Simulation summary

According to DFT-r2SCAN, Pt₂Zr₄O (space group Fd3̄m) has a nearest neighbours (Zr–O) of 2.34 Å and a nearest neighbours (Zr–Pt) of 2.76 Å.
According to DFT-r2SCAN, CaTiIr2 (space group P4/mmm) has a nearest neighbours (Ti–Ir) of 2.63 Å and a nearest neighbours (Ca–Ir) of 3.04 Å.
At the DFT-r2SCAN level, Pt₂RhNi₇ (space group P1̄) shows a nearest neighbours (Ni–Ni) of 2.49 Å, a nearest neighbours (Ni–Pt) of 2.49 Å and a nearest neighbours (Ni–Rh) of 2.56 Å.
According to DFT-r2SCAN, Al₂Pt₂NiMnTi₂ (space group P4̄m2) has a nearest neighbours (Ni–Al) of 2.61 Å, a nearest neighbours (Pt–Al) of 2.61 Å, a nearest neighbours (Ti–Mn) of 2.61 Å and a nearest neighbours (Ti–Pt) of 2.61 Å.